formula & symmetry & system & method & result & measured \\
\hline
Li$_{3}$Al$_{2}$ & R$\bar{3}$m & on the lattice of Li3In2 & r2SCAN & density of states within about 0.2 eV of the Fermi level 0.204 states/eV per atom & - \\
SrAl$_{4}$ & I4/mmm & - & PBE & density of states within about 0.2 eV of the Fermi level 0.252 states/eV per atom & - \\
WC-type MoP & - & - & vdW-DF & density of states within about 0.2 eV of the Fermi level 0.436 states/eV per atom; mean Fermi velocity 5.632 10⁵ m/s; Drude plasma energy (mean over directions) 5.085 eV; Drude plasma energy (in the basal plane) 4.784 eV; Drude plasma energy (along c) 5.641 eV; resistivity times mean free path, ρλ (mean over directions) 11.84 10⁻¹⁶ Ω m² & - \\
ordered Ta$_{0.5}$Nb$_{0.5}$N & P4/mmm & on the lattice of TaNbC2 & vdW-DF-cx & density of states within about 0.2 eV of the Fermi level 0.501 states/eV per atom & - \\
B2 CoAl & Pm$\bar{3}$m & - & PBEsol & density of states within about 0.2 eV of the Fermi level 0.410 states/eV per atom; mean Fermi velocity 3.253 10⁵ m/s; shear modulus (Hill average) 119.9 GPa; Young's modulus (Hill average) 298.8 GPa; elastic constant C11 305.0 GPa; elastic constant C12 141.5 GPa & Young's modulus 294 GPa (B2) \\
B3AlP4 & P3m1 & - & PBEsol & density of states within about 0.2 eV of the Fermi level 0.138 states/eV per atom; shear modulus (Hill average) 89.04 GPa; Young's modulus (Hill average) 216.4 GPa; elastic constant C11 231.3 GPa; elastic constant C12 53.62 GPa; elastic constant C13 56.61 GPa & - \\
GaInSb2 & C222 & - & PBE+rVV10L & density of states within about 0.2 eV of the Fermi level 0.397 states/eV per atom; mean Fermi velocity 10.57 10⁵ m/s & - \\
Cu3Au-type PdCu$_{3}$ & - & -0.8% biaxial strain in the (001) plane & r2SCAN & density of states within about 0.2 eV of the Fermi level 0.354 states/eV per atom; Drude plasma energy (mean over directions) 7.179 eV; Drude plasma energy (in the basal plane) 7.205 eV; Drude plasma energy (along c) 7.129 eV; resistivity times mean free path, ρλ (mean over directions) 8.065 10⁻¹⁶ Ω m²; resistivity times mean free path, ρλ (in the basal plane) 8.134 10⁻¹⁶ Ω m² & - \\